Simulation summary

Q: What does r2SCAN give for Ba2N2At(0 1 0) [C2/c] (6.6 Å film)?
A: The mean distance to the nearest neighbour is 2.289 Å, the distance between the film's outermost nuclei is 5.565 Å and the shortest distance between two atoms is 1.261 Å.

Q: What does PBEsol give for CoPt4Zn(1 1 0) [P4/mmm] (5.8 Å film)?
A: The mean distance to the nearest neighbour is 2.588 Å, the distance between the film's outermost nuclei is 4.194 Å and the shortest distance between two atoms is 2.524 Å.

Task: estimate the r2SCAN result for ZrNbSb(0 0 1) [I4/mmm] (22.3 Å film).
Answer: mean distance to the nearest neighbour 2.920 Å, distance between the film's outermost nuclei 19.51 Å and shortest distance between two atoms 2.911 Å

Task: estimate the r2SCAN result for Ru2CuAl3(1 0 0) [P4/nmm] (6.3 Å film).
Answer: mean distance to the nearest neighbour 2.521 Å, distance between the film's outermost nuclei 4.343 Å and shortest distance between two atoms 2.447 Å